Computed values

Within PBEsol, lanthanum titanium trioxide (No. 156) (remark: doubtful) is found to have a largest spin moment on one atom of 0.614 μB. In the lab, LaTiO3 (orthorhombic distorted perovskite, Pnma) shows an ordered moment of 0.45 μB (for Ti).
Within r2SCAN, ordered Mg0.5Zn0.5O (No. 156) (sheared by +4.5% between the [1-100] and [11-20] axes) (remark: without LO-TO splitting) is found to have a highest zone-center phonon of 547 cm-1.
GeSiO4 (F-43m) (at 5 GPa) was studied in B3LYP, where its calculated smallest direct gap equals 6.629 eV.
Within HSE06@PBE, CdGeO2 (No. 62) is found to have a calculated band gap of 2.60 eV.
NiAs-type PtSn (ε_[11-20] = -1%, uniaxial) was studied in PBEsol, where its lowest optical phonon at the zone centre (negative if imaginary) equals 76.67 cm⁻¹.
Ti3MoCN (No. 44) (ε_[010] = -3%, uniaxial) was studied in PBE, where its density of states within about 0.2 eV of the Fermi level equals 0.600 states/eV per atom, its energy relative to the unstrained cell equals 11.76 meV/atom and its uniaxial stress, positive in tension equals -9.448 GPa.
the copper cadmium hafnium oxide Cu2CdHfO4 (No. 99) was studied in rVV10, where its density of states within about 0.2 eV of the Fermi level equals 0.210 states/eV per atom.
Within PBE, the copper zinc tin oxide Cu2ZnSnO4 (No. 164) is found to have a volume of 13.9 Å³/atom.